Computed values

| crystal | symmetry | functional | result |
|---|---|---|---|
| Co5Cu5Y2 | No. 47 | DFT-r2SCAN | nearest neighbours (Co–Co) 2.40 Å; nearest neighbours (Co–Cu) 2.47 Å; nearest neighbours (Y–Cu) 2.81 Å |
| Fe4Sn6Y | No. 121 | DFT-r2SCAN | states at Fermi level with spin-orbit coupling 0.38 per eV per atom |
| Al3C3Mn2Mo4 | No. 15 | DFT-r2SCAN | mean Bader basin volume (Mo) 15.7 Å³; mean Bader basin volume (Mn) 11.6 Å³; mean Bader basin volume (Al) 13.1 Å³; mean Bader basin volume (C) 9.3 Å³ |
| Ba4Cl6O | No. 186 | r2SCAN+rVV10 | bulk over shear modulus 2.70; longitudinal sound speed 3.61 km/s; transverse sound speed 1.80 km/s; mean sound speed 2.02 km/s; Debye temperature 195 K; minimum lattice thermal conductivity 0.42 W/(m K) |